With r2SCAN-D4/SMD//B3LYP-D4, we obtain for the aqueous cleavage of the Si-N bond of Si(NH2)3-NHSiH3 (a cluster model of silicon nitride) by NH2OH (by its O) (associative attack at 1 molar etchant, with 3 more water molecules included explicitly) (remark: this method missed its lab check; in ωB97M-V/SMD it lies below a neighboring minimum, so is no barrier from that side) a free energy of the hydrogen-transfer transition state TS2 with respect to the isolated reactants at 25 °C of 34.4 kJ mol⁻¹.

With LC-ωPBE-D3(BJ)/SMD//B3LYP-D4, we obtain for the aqueous cleavage of the Si-H bond of Si(SiH3)3-H (a cluster model of silicon) by OH⁻ with N(CH3)4⁺ (3 further explicit waters, etchant at 1 mol/L, its parts already together, associative path) (remark: this method missed its lab check; in ωB97M-V/SMD it lies below a neighboring minimum, so is no barrier from that side) a ΔG_TS2 relative to the free reactants (Si-H breaking, T = 25 °C) of 78.7 kJ mol⁻¹.

Calculations on F⁻-induced Si–O bond scission of SiH3-OH in water (associative attack at 1 molar etchant, with 3 more water molecules included explicitly) with DLPNO-CCSD(T)/CBS//B3LYP-D4 plus ωB97M-V/SMD solvation (remark: this method missed its lab check; no saddle was found, so a constrained structure stands in for it) yield a G(TS2) − G(separated reactants) for Si–O bond breaking with H transfer at 25 °C of 83.7 kJ mol⁻¹.

With ωB97M-V/SMD//B3LYP-D4, we obtain for the aqueous cleavage of the Si-O bond of Si(OSi(OH)3)2F-OSi(OH)3 (a cluster model of SiO2) by HF with H3O⁺ (3 further explicit waters, etchant at 1 mol/L, its parts already together, associative path) (remark: this method missed its lab check; in ωB97M-V/SMD it lies below a neighboring minimum, so is no barrier from that side) a G(TS2) − G(separated reactants) for Si–O bond breaking with H transfer at 25 °C of 50.8 kJ mol⁻¹.

With ωB97M-V/SMD//B3LYP-D4, we obtain for the cleavage of the Si–O bond in Si(OH)3-OH by aqueous HF (associative attack at 1 molar etchant, with 2 more water molecules included explicitly) (remark: this method missed its lab check; in ωB97M-V/SMD it lies below a neighboring minimum, so is no barrier from that side) a G(TS2, 2 H transfers) − G(separated reactants) at 25 °C of 51.8 kJ mol⁻¹.

With r2SCAN-D4/SMD//B3LYP-D4, we obtain for the aqueous cleavage of the Ge-O bond of Ge(OH)3-OH by F⁻ (3 further explicit waters, etchant at 1 mol/L, associative path) (remark: this method missed its lab check; in ωB97M-V/SMD it lies below a neighboring minimum, so is no barrier from that side) a G(TS2, 2 H transfers) − G(separated reactants) at 25 °C of 42.9 kJ mol⁻¹.

With LC-ωPBE-D3(BJ)/SMD//B3LYP-D4, we obtain for the aqueous Si(NH2)3-NHSi(CH3)3 + H3PO4 reaction (Si–N cleavage, SiCN cluster model) (associative attack at 1 molar etchant, with 3 more water molecules included explicitly) (remark: this method missed its lab check; in ωB97M-V/SMD it lies below a neighboring minimum, so is no barrier from that side) a G(TS2, 2 H transfers) − G(separated reactants) at 25 °C of -28.4 kJ mol⁻¹ and a Gibbs free energy of TS3 (H transfer) relative to the separated reactants at 25 °C of -64.4 kJ mol⁻¹.

With ωB97M-V/SMD//B3LYP-D4, we obtain for the aqueous Zr(OH)3-OZr(OH)3 + H2SO4 reaction (Zr–O cleavage, ZrO2 cluster model) (3 more waters included explicitly, 1 mol dm⁻³ etchant with its components already associated, metal first takes up the new ligand) (remark: this method missed its lab check; in ωB97M-V/SMD it lies below a neighboring minimum, so is no barrier from that side; includes the metal's uptake of water; the metal may hold too few waters; forms with a further bridge, which can be much lower, were left out) a free energy of the hydrogen-transfer transition state TS2 with respect to the isolated reactants at 25 °C of -128.7 kJ mol⁻¹.

Calculations on the aqueous etching reaction in which HF acts with HCl to split the Si–N bond of Si(NHSiH3)3-NH2 (a model cluster for Si3N4) (1 M pre-complexed etchant, +3 explicit H2O, associative route) with LC-ωPBE-D3(BJ)/SMD//B3LYP-D4 (remark: this method missed its lab check; in ωB97M-V/SMD it lies below a neighboring minimum, so is no barrier from that side) yield a free energy of the hydrogen-transfer transition state TS2 with respect to the isolated reactants at 25 °C of -57.7 kJ mol⁻¹.

With ωB97M-V/SMD//B3LYP-D4, we obtain for the aqueous oxidation of the Ge-Si bond of Ge(OSiH3)(SiH3)2-SiH3 (a cluster model of SiGe under its native oxide) by H2O2 (3 further explicit waters, etchant at 1 mol/L, multistep oxidation) (remark: this method missed its lab check; no saddle was found, so a constrained structure stands in for it) a ΔG_TS2 relative to the free reactants (Ge-Si breaking, T = 25 °C) of 75.0 kJ mol⁻¹.

With LC-ωPBE-D3(BJ)/SMD//B3LYP-D4, we obtain for the F⁻-assisted Ge–Si hydrolysis step in the aqueous etching of SiGe (modeled by the GeH2(SiH3)-SiH3 cluster) (3 additional explicit water molecules, 1 M etchant, direct pathway without adduct formation) (remark: this method missed its lab check; in ωB97M-V/SMD it lies below a neighboring minimum, so is no barrier from that side) a G(TS2, 2 H transfers) − G(separated reactants) at 25 °C of 174.3 kJ mol⁻¹.

With ωB97M-V/SMD//B3LYP-D4, we obtain for the aqueous cleavage of the Si-O bond of Si(OH)2-O in the ring Si(OH)2O(SiH2O)2 (a cluster model of strained SiO2) by water (helped by H3PO4) (associative attack at 1 molar etchant, with 3 more water molecules included explicitly) (remark: this method missed its lab check; in ωB97M-V/SMD it lies below a neighboring minimum, so is no barrier from that side) a free energy of the hydrogen-transfer transition state TS2 with respect to the isolated reactants at 25 °C of 67.0 kJ mol⁻¹.

Calculations on hydrolysis of the Ge–Si bond in the SiGe cluster model GeH3-SiH3 by H2O in aqueous solution (adduct-free direct route in pure H₂O, 3 explicit waters in addition to the reactants) with ωB97M-V/SMD//B3LYP-D4 (remark: this method missed its lab check; in ωB97M-V/SMD it lies below a neighboring minimum, so is no barrier from that side) yield a G(TS2, 2 H transfers) − G(separated reactants) at 25 °C of 177.9 kJ mol⁻¹.

With ωB97M-V/SMD//B3LYP-D4, we obtain for the aqueous cleavage of the Si-N bond of Si(NHSiH3)(OSiH3)(OH)-NHSiH3 (a cluster model of silicon oxynitride) by acid hydrolysis with H3O⁺ (3 further explicit waters, etchant at 1 mol/L, associative path) (remark: this method missed its lab check; in ωB97M-V/SMD it lies below a neighboring minimum, so is no barrier from that side) a free energy of the hydrogen-transfer transition state TS2 with respect to the isolated reactants at 25 °C of 40.4 kJ mol⁻¹ and a Gibbs free energy of TS3 (H transfer) relative to the separated reactants at 25 °C of 50.4 kJ mol⁻¹.

Calculations on the aqueous cleavage of the Si-O bond of Si(OH)2-O in the ring Si(OH)2O(SiH2O)4 (a cluster model of SiO2) by water (associative reaction in pure water with 3 more waters included explicitly) with PBE0-D3(BJ)/SMD//B3LYP-D4 (remark: this method missed its lab check; in ωB97M-V/SMD it lies below a neighboring minimum, so is no barrier from that side) yield a G(TS2, 2 H transfers) − G(separated reactants) at 25 °C of 70.3 kJ mol⁻¹, a Gibbs free energy of TS3 (H transfer) relative to the separated reactants at 25 °C of 71.1 kJ mol⁻¹ and a ΔG_TS4 relative to the sum of the isolated reactants (Si-O scission, T = 25 °C) of 72.8 kJ mol⁻¹.

Calculations on the aqueous cleavage of the Si-N bond of Si(NHSiH3)3-NH2 (a cluster model of silicon nitride) by F⁻ (3 further explicit waters, etchant at 1 mol/L, associative path) with DLPNO-CCSD(T)/CBS//B3LYP-D4 plus ωB97M-V/SMD solvation (remark: this method missed its lab check; in ωB97M-V/SMD it lies below a neighboring minimum, so is no barrier from that side) yield a free energy of the hydrogen-transfer transition state TS2 with respect to the isolated reactants at 25 °C of 42.8 kJ mol⁻¹.